DFT results

| crystal | space group | case | functional | result |
|---|---|---|---|---|
| Zn$_{3}$AuPd$_{2}$ | P4/mmm, no. 123 | ε$_{biax}$ = +0.5% in the (001) plane | LDA (VWN) | electronic density of states near the Fermi level (within about 0.2 eV) 0.315 states/eV per atom |
| PdRbH$_{3}$ | P6$_{3}$/mmc, no. 194 | - | MGGAC | electronic density of states near the Fermi level (within about 0.2 eV) 0.113 states/eV per atom |
| CaAlLaGa | F-43m | - | vdW-DF-C09 | electronic density of states near the Fermi level (within about 0.2 eV) 0.768 states/eV per atom; ⟨v$_{F}$⟩ 4.501 10⁵ m/s |
| Sc2PBi | P63/mmc | - | DFT-PBEsol | electronic density of states near the Fermi level (within about 0.2 eV) 0.660 states/eV per atom; Hill shear modulus 23.58 GPa; isotropic Young's modulus in the Voigt–Reuss–Hill (VRH) scheme 64.56 GPa; C$_{11}$ 90.79 GPa; C$_{12}$ 75.62 GPa; C$_{13}$ 71.10 GPa |
| HfTiSe2Te2 | P2/m | -1% uniaxial strain along [010] | LDA (VWN) | electronic density of states near the Fermi level (within about 0.2 eV) 0.326 states/eV per atom |
| CdPt$_{4}$Ba | F-43m, no. 216 | +2% biaxial strain in (001), no Poisson relaxation | DFT-PBEsol | electronic density of states near the Fermi level (within about 0.2 eV) 0.767 states/eV per atom; energy difference ΔE with respect to the unstrained lattice 14.44 meV atom⁻¹; mean in-plane stress σ$_{∥}$ (positive = tensile) 5.720 GPa |
| Ta4NbW | C2/m | +1.6% biaxial strain in the (010) plane, other dimensions held | r2SCAN+D3(BJ) | electronic density of states near the Fermi level (within about 0.2 eV) 1.125 states/eV per atom; energy difference ΔE with respect to the unstrained lattice 12.88 meV atom⁻¹; mean in-plane stress σ$_{∥}$ (positive = tensile) 7.172 GPa |
| GeSi7C2 | R3m | -1% biaxial strain in the (0001) plane | OFR2 | electronic density of states near the Fermi level (within about 0.2 eV) 0.087 states/eV per atom; energy difference ΔE with respect to the unstrained lattice 2.654 meV atom⁻¹; mean in-plane stress σ$_{∥}$ (positive = tensile) -2.170 GPa |